At the PBEsol on r2SCAN geometries level, vacancy-assisted Si migration in molybdenum (Im-3m) (on Mo's site, paired with a vacancy of Mo) (remark: not checked against measurements) shows a 3D migration barrier of 1.22 eV, a highest saddle-point energy for solute jumps, relative to the most stable solute–vacancy pair of 0.52 eV and an impurity–vacancy binding energy (positive if attractive) of 0.07 eV.